- Nb-doped (11-21)[1-100] symmetric tilt GB in hcp Ru, area per solute atom of 0.84 nm²: DFT-r2SCAN (remark: this method missed its lab check) minimum segregation energy over all sites, relative to a substitutional site in bulk Ru (negative if bound) -0.36 eV
- Si segregated to the coincidence interface between Ru(0001) and TiN(001), solute coverage 1 atom per 1.01 nm², 16:11 coincidence cell, 4.3° rotation, TiN strained 3.1% and -0.2%: DFT-r2SCAN (remark: not checked against measurements; an idealized interface, with no sites tried inside the TiN) minimum segregation energy over all sites, relative to a substitutional site in bulk Ru (negative if bound) -1.22 eV